Formula  Case  Theory  Remark  Result
the reaction Ru(C6H6)(chd)* → Ru(cyclo[CH2CHCHCHCHCH])(C6H6)* + H* on Ru(0001) precovered with 5.0 O per nm²  1.59 nm² cell, chd: 1,3-cyclohexadiene  harmonic transition-state theory on optB88-vdW//rev-vdW-DF2  the same calculation in rev-vdW-DF2 missed its lab check on clean surfaces' barriers; may be too fast, as any rise to the separated fragments isn't counted  log10 of the forward rate constant in s⁻¹ (200 °C) 0.5; log10 of the forward rate constant in s⁻¹ (300 °C) 2.6; log10 of the forward rate constant in s⁻¹ (400 °C) 4.1
the reaction CHCHCHCH(C)O* + O* → CHCCHCH(C)O* + OH* on Mo(111)  -  harmonic transition-state theory on rev-vdW-DF2  this method missed its lab check on barriers  log10 of the forward rate constant in s⁻¹ (200 °C, per site at unit coverages) -3.0; log10 of the forward rate constant in s⁻¹ (300 °C, per site at unit coverages) -0.1; log10 of the forward rate constant in s⁻¹ (400 °C, per site at unit coverages) 1.9; log10 of the backward rate constant in s⁻¹ (300 °C, per site at unit coverages) 4.7
reaction Rh(hfac)(CO)2* + O* → Rh(hfac)(CO)* + CO2* on Rh(111)  hfac: hexafluoroacetylacetonate  harmonic transition-state theory on r²SCAN+rVV10//rev-vdW-DF2  the same calculation in rev-vdW-DF2 missed its lab check on barriers; the saddle is only one stage's, and another may be higher; DFT didn't follow the whole path; the slab's lower magnetic state isn't used  log10 of the forward rate constant in s⁻¹ (200 °C, per site at unit coverages) -2.6; log10 of the forward rate constant in s⁻¹ (300 °C, per site at unit coverages) 0.1; log10 of the forward rate constant in s⁻¹ (400 °C, per site at unit coverages) 2.0; log10 of the backward rate constant in s⁻¹ (300 °C, per site at unit coverages) 9.4